Calculated properties

With PET-OMAD-S (machine-learned potential), we obtain for a sheet of WRe₂S₃Se₃ (ε_biax = +2% in plane) a strain energy of 11.45 meV per atom and an average in-plane stress (tensile positive) of 2.984 N/m.

With DFT-PBE, we obtain for CaMgMnO₄ (Fmm2, No. 42) a magnetic moment per atom of 0.00 μB per atom.

With DFT-PBE, we obtain for Mo₃Ir (Pmm2, No. 25) a ρ of 12.88 g/cm3, a ⟨dNN⟩ of 2.728 angstrom, a length of lattice vector a of 2.728 angstrom, a unit-cell edge length b of 4.587 angstrom, a c of 4.946 angstrom and a mean distance d_avg of the 12 nearest atoms from the Mo site of 2.799 angstrom.

With PET-OMAD-S (machine-learned potential), we obtain for Na₃NbO₈ (I4̄2m, No. 121) (-1% biaxial strain parallel to (001)) a strain energy of 1.053 meV per atom and an average in-plane stress (σxx + σyy)/2 (tensile > 0) of -1.407 GPa.

With DFT-PBEsol, we obtain for In₂GaAlO₆ (R3, No. 146) an atomic volume of 10.9 Å³ per atom.

Calculations on GaAlO₃ (R3̄, No. 148) with DFT-PBEsol (remark: without LO-TO splitting) yield a highest phonon wavenumber at q = 0 (without LO–TO splitting) of 703 1/cm.

Calculations on ScInGa₂O₆ (R3, No. 146) (under +1.5% shear between [11̄00] and [112̄0]) with DFT-PBEsol yield a strain energy of 0.606 meV per atom and a shear stress component of 1.198 GPa.

Calculations on a sheet of Sb₂Ge₃O₉ with PBE0@PBE yield a computed E_gap of 6.34 eV.

Calculations on BaSrTi2O6 (P4/mmm) with PBEsol+U yield an atomic volume of 12.6 Å³ per atom.

Calculations on LuCuBiI (P3m1, No. 156) with PET-OMat-S+D3(BJ) (machine-learned potential) yield a bulk modulus of 33 GPa.

With DFT-PBEsol, we obtain for Li₆MoO₆ (R3̄, No. 148) (remark: doubtful) a hole effective mass (harmonic mean over directions) of 1.076 m_e.

Calculations on TaTiSi₄ (Amm2, No. 38) (constrained to the ZrTiSi₄ lattice) with DFT-PBEsol yield a N(E) within ~0.2 eV of EF of 0.481 states/eV per atom.

With DFT-PBE, we obtain for WMoO6 (P21/m) (remark: doubtful) a shortest O nearest-neighbour distance of 1.710 angstrom.

Calculations on WGeSi₂O₈ (C2/m, No. 12) (-0.5% [010] uniaxial strain) with DFT-PBEsol yield a length of lattice vector a of 8.732 angstrom, a unit-cell edge length b of 5.788 angstrom, a c of 4.365 angstrom, a ρ of 6.636 g/cm3, a ⟨dNN⟩ of 1.824 angstrom and a shortest W nearest-neighbour distance of 1.966 angstrom.

With DFT-HSE06, we obtain for PbSn₄S₅ (I4/mmm, No. 139) (constrained to the PbSn₄Se₅ lattice) a computed minimum direct band gap of 0.353 eV.

Calculations on Ba₃HfZr₂O₉ (Cmmm, No. 65) with MACE-MPA-0 (machine-learned potential) yield an atomic volume of 15.2 Å³ per atom.

Calculations on In2Ga3AlN6 (P3m1) with PET-MAD-S 1.6 (machine-learned potential) yield an atomic volume of 12.6 Å³ per atom.

Calculations on InGaAl2O6 (R3) with DFT-PBEsol yield a formation enthalpy of -2.39 eV atom⁻¹.

With PBEsol0, we obtain for In₂GaAl₃P₆ (P3m1, No. 156) (constrained to the In₂GaAl₃As₆ lattice) a computed minimum direct band gap of 2.007 eV.

With DFT-PBEsol, we obtain for BaSrZr₂O₆ (P4/mmm, No. 123) (external pressure of 4.5 GPa) an electron band mass of 0.47 m_e.

Calculations on ordered Sn₀.₂₅Ge₀.₇₅ (P6₃mc, No. 186) (-0.5% biaxial strain parallel to (0001)) with r2SCANh (remark: doubtful: the step to a band edge, which was taken from another method's bands, may not hold here) yield a computed E_gap of 0.00 eV.

Calculations on a sheet of HfSeTe with PW91 yield a valence band maximum below the vacuum level of 4.90 eV.

With SevenNet-0 (machine-learned potential), we obtain for TiSn₃Se₈ (R3̄m, No. 166) a VRH shear modulus G of 11.20 GPa, a Hill Young's modulus EH of 29.22 GPa, a c11 of 43.68 GPa, a c12 of 18.11 GPa, a c13 of 14.12 GPa and a c33 of 44.26 GPa.

With AM05, we obtain for delta-HfN (remark: without LO-TO splitting) a highest phonon wavenumber at q = 0 (without LO–TO splitting) of 510 1/cm.